| crystal | space group | functional | mixing energy relative to Zr2Ni2GaSb and Hf2Ni2GaSb in the I-42d structure [meV atom⁻¹] |
|---|---|---|---|
| HfZr3Ni4Ga2Sb2 | C2 | HSE06 | 0.337 |